{"formula": "W_Hf near the interface of monolayer WSe2 capped with amorphous HfO2", "case": "1.8 Å into the amorphous HfO2 from interface 1, at a site bonded to 5 O", "xc": "TASK", "remark": "one site in one model; includes a wider rearrangement of the stack; the same calculation in HSE06 missed its lab check", "(+2/+1) charge transition level above the VBM of monolayer WSe2 [eV]": 0.60}
{"formula": "selenium vacancy close to the a-Al2O3/ML-WSe2 interface", "case": "1.6 Å into the monolayer WSe2 from interface 1, at a site bonded to 3 W", "xc": "HISS", "remark": "one site in one model; includes a wider rearrangement of the stack; the same calculation in HSE06 missed its lab check", "(0/-1) charge transition level above the VBM of monolayer WSe2 [eV]": 1.16}